Computed values

With ωB97X-D3(BJ), we obtain for the reactant complex of the gas-phase silylation Ti(N(CH3)2)4 + SiH4 → Ti(N(CH3)2)3(SiH3) + HN(CH3)2 (multiplicity = 1) a S − S(separated reactants) at 298 K and 1 bar of -109.8 J/(mol K) and a Hirshfeld fragment charge (first reactant) of 0.02 e.